Computed values

formula & space group & theory & remark & formation energy [eV per atom] \\
\hline
CoIr$_{3}$Ga$_{12}$ & No. 38 & LDA & doubtful: it includes the strain energy of another functional's geometry & -0.34 \\
ordered Bi$_{2}$Se$_{0.5}$S$_{2.5}$ & No. 6 & SevenNet-l3i5+D3(BJ) (machine-learned potential) & - & -0.46 \\